* Zn-doped rock-salt CaO (4 Zn replacing Ca in 16 formula units), a single unstressed quasi-random cell: DFT (LDA) (remark: not checked against measurements) energy relative to 0.75 rock-salt CaO + 0.25 wurtzite ZnO 139.0 meV per formula unit